{"formula": "interstitial hydrogen in amorphous indium zinc oxide (In:Zn = 1:5)", "case": "150-atom sample no. 2", "xc": "HSE06 (relaxed in HSE06) + transition-state theory with r2SCAN prefactors", "remark": "a learned potential made the glass; the activation energy is too high, to judge by measurements", "log₁₀(D₀ / cm² s⁻¹) for charge state +1, 100–400 °C": -1.0}
{"formula": "interstitial hydrogen in amorphous indium zinc oxide (In:Zn = 5:1)", "case": "174-atom sample no. 7", "xc": "DD-PBE0 + transition-state theory with r2SCAN prefactors", "remark": "a learned potential made the glass; the activation energy is too high, to judge by measurements", "log₁₀(D₀ / cm² s⁻¹) for charge state +1, 100–400 °C": -1.9}